DFT results

| Crystal | Space group | System | Functional | Result |
|---|---|---|---|---|
| Ga5P3Se3 | Pmm2 | at 600 K | r2SCAN | cubic forces at classical thermal displacements percent of harmonic 22; four phonon percent of heat carrying phonons scattering 23; tunnelling percent of conductivity 3 |
| Ruddlesden-Popper MnCa2O4 | I41/acd | - | HSE06 | electronic permittivity 4.91; refractive index 2.22; birefringence 0.046; reflectance below the gap 0.143; electronic polarisability 10.9 Å³ per formula unit |